Calculated properties

formula & space group & case & functional & remark & migration barrier for interstitial Cu along the easiest path, by a learned potential [eV] \\
\hline
MgAl$_{2}$SnN$_{4}$ & P$\bar{4}$2$_{1}$c & ion: Cu, by: interstitial, directions: 1 & a learned potential (on structures that it relaxed and DFT didn't) & - & 2.08 \\
K3V5O14 & P31m & ion: Cu, by: interstitial, directions: 1 & a learned potential (on structures that it relaxed and DFT didn't) & - & 1.19 \\
Y3Ta7O22 & P312 & ion: Cu, by: interstitial, directions: 1 & a learned potential (on structures that it relaxed and DFT didn't) & here with no correction for the supercell's size & 1.69 \\
Mg$_{3}$Cr$_{2}$O$_{8}$ & Cmce & ion: Cu, by: interstitial, directions: 1 & a learned potential (on structures that it relaxed and DFT didn't) & - & 0.47 \\
Zn$_{2}$Ge$_{3}$O$_{8}$ & P4$_{3}$32 & ion: Cu, by: interstitial, directions: 1 & a learned potential (on structures that it relaxed and DFT didn't) & - & 2.56 \\
BeRh$_{2}$O$_{4}$ & Pnma & ion: Cu, by: interstitial, directions: 1 & a learned potential (on structures that it relaxed and DFT didn't) & - & 1.36 \\